When europium(II) sulfide (Fm-3m) is calculated with PBEsol, the Fermi velocity averaged over the Fermi surface is 1.577 10⁵ m/s and the largest on-site spin moment is 6.530 μB. We ran TPSS on PtAg (Pm-3m) and found that its Fermi velocity averaged over the Fermi surface is 3.669 10⁵ m/s and its relative total energy (P63/mmc phase taken as zero) is 217.4 meV atom⁻¹. When Cd (Fm-3m) is calculated with PBEsol (remark: doubtful), the Fermi velocity averaged over the Fermi surface is 14.86 10⁵ m/s. When CoNiO2 (R-3m) (in the PtCoO2 lattice) is calculated with LAK, the Fermi velocity averaged over the Fermi surface is 1.758 10⁵ m/s and the largest on-site spin moment is 2.973 μB.